Computed values

single N hop via Si⁰-Si²⁺-O (Si(111)/SiO₂ interface, model B, entry #20, r(Si-Si) = 2.34 Å, θ(Si-O-Si) = 134°) by PET-MAD (a learned potential) => migration barrier 4.60 eV